Computed values

## YZn17Al [#160]
DFT-r2SCAN results
N(EF): 0.22 per eV per atom

## LaYIr2Ga4 [#38]
DFT-r2SCAN results
N(EF): 0.65 per eV per atom